single Au adatom on 3% biaxially tensile-strained Cu(111)
functional: r2SCAN+rVV10
remark: not checked against measurements
lowest hopping diffusion barrier: 0.075 eV